DFT results

Crystal & System & Theory & Remark & Log10 of the prefactor of the reaction from the adsorbed state in s⁻¹ (250 °C) & Log10 of the rate constant of the reaction from the adsorbed state in s⁻¹ (250 °C) \\
\hline
a-Si$_3$N$_4$ surface bearing 4.3 NH$_2$ groups and 4.3 NH groups per nm² & reaction [C6H5S]* + Ru(tmm)(CO)3 → [C6H5S]Ru(tmm)(CO)2* + CO (Ru(tmm)(CO)3 = tricarbonyl(trimethylenemethane)ruthenium) at a full inhibitor layer of benzenethiol (bound by PhSH + NH2* → C6H5S* + NH3; 3.4 per nm²), 1.16 nm² periodic slab, gas held at 10 Pa & transition-state theory on r²SCAN+rVV10 & not checked against measurements; a higher saddle may lie on the way; an unconfirmed saddle; its edge-sharing tetrahedra may be unusually reactive; one patch of a glass that a learned potential made; the slab has a lower form; with estimated vibrations & 13.5 & -16.4 \\